Simulation summary

Calculations on the (103) surface plane of AgBS2 (space group I-42d) with DFT-r2SCAN yield a surface formation energy of 0.3 J/m².

Calculations on the (110) surface plane of Nb2MgO6 (space group P42/mnm) with DFT-r2SCAN yield a surface formation energy of 1.0 J/m².

Calculations on LiCu2Mn6Te9 (space group Pmmn) with DFT-r2SCAN yield a G-modulus of 8 GPa and a modulus of elasticity in tension of 21 GPa.

With DFT-r2SCAN, we obtain for W4ZrY7N16 (space group Pm) an incompressibility of 142 GPa.